Calculated properties

Crystal; Case; Theory; Remark; Result
amorphous SiO2; one N2 molecule, at one cell's bottleneck, in a ring of 8 Si and 8 O atoms, centred 2.04 Å from the nearest atom of the undisturbed glass, closest contact N to O 2.59 Å, at the transition state; r²SCAN+rVV10; a learned potential made the glass; "harmonic wavenumber of the guest with the glass held still (highest mode) 2490 cm-1; harmonic wavenumber of the guest with the glass held still (2nd highest mode) 270 cm-1; harmonic wavenumber of the guest with the glass held still (3rd highest mode) 230 cm-1; harmonic wavenumber of the guest with the glass held still (4th highest mode) 190 cm-1; harmonic wavenumber of the guest with the glass held still (5th highest mode) 160 cm-1"
amorphous SiC:H with a hydrogen content of 42 at.% (simulation cell Si₄₀C₄₄H₆₀); one triplet O2 molecule, static geometry at the minimum-energy site of one simulation cell, centre 2.24 Å from the closest atom of the guest-free glass, closest contact O···H = 2.32 Å; r²SCAN+rVV10; "the glass is a bond-switching model; the search can miss sites where the gas takes an electron or reacts"; "harmonic wavenumber of the guest with the glass held still (highest mode) 1540 cm-1; harmonic wavenumber of the guest with the glass held still (2nd highest mode) 160 cm-1; harmonic wavenumber of the guest with the glass held still (3rd highest mode) 130 cm-1; harmonic wavenumber of the guest with the glass held still (4th highest mode) 110 cm-1; harmonic wavenumber of the guest with the glass held still (5th highest mode) 90 cm-1; harmonic wavenumber of the guest with the glass held still (6th highest mode) 80 cm-1"